zinc-blende GeSi, point defect Ru(Si), ordered model, charge q = 0 by r2SCAN meta-GGA -> onsite force constant Φii of the ruthenium atom along any direction 17.0 eV/Å²